{"compound": "Cu3TaTe4", "space_group": "P-43m", "method": "r²SCAN and r²SCAN+rVV10", "high-frequency dielectric constant": 8.86, "phonon contribution to the static permittivity": 0.32, "refractive index n": 2.98, "Δn": 0.000, "sub-gap reflectivity R": 0.247, "electronic polarisability [Å³ per formula unit]": 35.5}
{"compound": "C2 Mo1 Ti1", "space_group": "R3m, rhombohedral", "method": "DFT (r2SCAN)", "average on-site force constant of Ti [N/m]": 300, "average on-site force constant of Mo [N/m]": 454, "average on-site force constant of C [N/m]": 274}